Computed values

Q: What does DD-PBE0 give for oxygen interstitial in low-density a-InGaZnO4 with a density of 5.24 g cm⁻³ (site of a peroxide dumbbell at defect charge 0, one O lying 1.86 Å from Ga and 2.18 Å from In, its partner 2.02 Å from Zn and 2.18 Å from In) (remark: a learned potential made the glass; not checked against measurements, and a related check on crystals missed; a single hole may be bound too weakly; one site in one model)?
A: The (-1/0) acceptor level below the conduction band is 1.03 eV, the (-2/-1) double acceptor level below the conduction band is 1.76 eV, the (-1/0) acceptor level above the valence band is 2.69 eV and the (-2/-1) double acceptor level above the valence band is 1.97 eV.